DFT results

Compound	Space group	System	Method	Remark	Strain derivative of the defect formation energy, dE_f/dε, for biaxial tension in the (001) plane, q = +3, EF at the VBM [meV/%]	Strain coefficient of the formation energy for uniaxial stress along [100], tension positive, charge state q = +3, EF = VBM [meV/%]
alpha-Al2O3	R-3c	interstitial Cu, in its lowest form at each charge	DD-r²SCAN	the supercell may bias an open shell's anisotropy; not checked against measurements	77	27